First-principles data

Formula, Space group, Functional, Relative energy E_rel (reference: P-421m structure) [meV/atom]
α-WO3, P4/nmm, r2SCAN, 4.12